According to DFT-PBEsol, neutral calcium on the cobalt site (Ca_Co) in dolomite-type C2CaCoO6 (simulation box of 40 atoms) has a total magnetic moment per cell of 9 μ_B and a highest spin magnetic moment among all atomic sites of 2.549 μ_B. At the DFT (LDA) level, a (101)-oriented surface of Al5MgSc4 in P4/mmm, No. 123 (thickness t = 12.5 Å) (remark: doubtful: it includes the strain energy of another functional's geometry) shows a surface energy of 1.59 J m⁻². According to SCAN+rVV10, a (101)-oriented surface of Ni2V3 in I4/mmm, No. 139 (thickness t = 9.9 Å) has an electron work function of 4.42 eV. According to DFT-r2SCAN, Rh substituting for Ru in FeSi-type RuSi in P213 (1 in 16) has a cell parameter a of 4.707 Å, an average bond length at the dopant site (13 nearest neighbors) of 2.698 Å and an atomic volume change ΔΩ/Ω0 of 0.071 %. According to DFT-PBEsol, a (11-20)-oriented surface of BiF6Rb in R-3, No. 148 (thickness t = 3.9 Å) has a calculated smallest direct gap of 3.551 eV. At the DFT-HSE06 level, the (11-20) surface of PtNiO2 in R-3m (4.3 Å film) (remark: not the ground state) shows a magnetic moment of 0.31 Bohr magnetons per atom. At the DFT-r2SCAN level, O4SiTi in I4_1/a, No. 88 shows a calculated E_gap of 2.88 eV. According to DFT-r2SCAN, V15Co in Cmmm has a N(E) within ~0.4 eV of EF of 1.384 states/eV per atom. At the PET-MAD-S 1.6 (machine-learned potential) level, the (100) surface of SrScPt2Zn in I-4m2 (6.3 Å film) shows a surface energy of 1.17 J m⁻². According to r2SCAN+SOC, a niobium-for-indium substitution (Nb_In) in L12 InPt3 in Pm-3m, No. 221 (site fraction 1/8) (remark: doubtful) has a substitution energy of -1.88 eV. At the DFT-HSE06 level, a (110)-oriented surface of wolframite-type O4ScTa (thickness t = 7.3 Å) shows a mean nearest-neighbour distance of 1.879 Å, a z_max − z_min of the slab's atomic positions of 6.187 Å and a shortest interatomic distance d_min of 1.841 Å. According to HISS, a (110) thin film of Pd2Pt3 (parent-cubic {100} orientation, with a thickness of about 8 Å) has an electron work function of 5.48 eV. According to DFT-r2SCAN, a (311)-oriented surface of Cu3Ge in Pm-3m, No. 221 (thickness t = 11.0 Å) has a N(E) within ~0.2 eV of EF of 0.328 states/eV per atom. According to HISS+SOC, a (100)-oriented surface of α-La2O6W (thickness t = 11.0 Å) has a calculated smallest direct gap of 4.939 eV. At the r2SCAN+D3(BJ)-ATM+SOC level, AsSbSe2Y4 in P2/m, No. 10 shows a N(E) within ~0.4 eV of EF of 0.357 states/eV per atom. According to r2SCAN-L, BaMo3Te3 in P6_3/m, No. 176 has a cell volume per atom of 26.5 Å^3/atom. At the DFT-HSE06 level, Al4Co2Ir in Cmmm, No. 65 shows a calculated E_gap of 0.00 eV. At the AM05 level, Ir substituting for Ge (site 3 of 3) in CaGe2O5 in P-1 (1 in 8) shows a total magnetic moment per cell of 1 μ_B and a highest spin magnetic moment among all atomic sites of 0.567 μ_B. According to DFT-HSE06, a tantalum-for-vanadium substitution (Ta_V) (site 1 of 3) in NbO10V3 in Pm, No. 6 (8.33% Ta doping) has a cell parameter a of 4.231 Å, a b-axis lattice constant of 3.634 Å, a unit cell dimension c of 11.89 Å, an average bond length at the dopant site (5 nearest neighbors) of 1.939 Å and an atomic volume change ΔΩ/Ω0 of -0.635 %. According to DFT-r2SCAN, a (100)-oriented surface of PdSi3Sr in I4mm, No. 107 (thickness t = 10.7 Å) has an electron work function of 3.70 eV. At the Stillinger-Weber (force field) level, Hg3S3SeTe2Zn3 in Cm, No. 8 shows a cell volume per atom of 25.7 Å^3/atom. At the DFT-HSE06 level, a (010)-oriented surface of Cd3O2S in Cc, No. 9 (thickness t = 17.0 Å) shows a calculated E_gap of 1.50 eV. According to N12-SX, a (010)-oriented surface of Bi2Cl2MgMnS4 in C2/m, No. 12 (thickness t = 7.7 Å) (remark: not the ground state) has a magnetic moment of 0.50 Bohr magnetons per atom. At the r2SCAN+SOC level, a (100)-oriented surface of CuTeY2 in Cmcm, No. 63 (thickness t = 8.1 Å) shows a N(E) within ~0.2 eV of EF of 0.917 states/eV per atom.